Computed values

Sm on Mg's site in MgGa2O4 in P4122 (in the growth that favours it most) was studied in r2SCAN with HSE06 band edges (remark: further charges may be stable), where its formation energy with Fermi level in mid gap equals 1.58 eV.
The point defect Mn_Zn in stannite CZGS in No. 121 (under the most favorable growth conditions for the defect) was studied in r2SCAN with HSE06 band edges, where its formation energy with Fermi level in mid gap equals 0.00 eV.
Within r2SCAN with HSE06 band edges, the point defect Al_In in In2O3 (indium sesquioxide) in No. 60 (under the most favorable growth conditions for the defect) (remark: further charges may be stable) is found to have a formation energy with Fermi level in mid gap of 1.10 eV.
Cl on O's site in In6MoO12 in R-3 (site 18f at 0.02 0.18 0.88, in the growth that favours it most) was studied in r2SCAN with HSE06 band edges (remark: further charges may be stable), where its formation energy with Fermi level in mid gap equals 0.24 eV.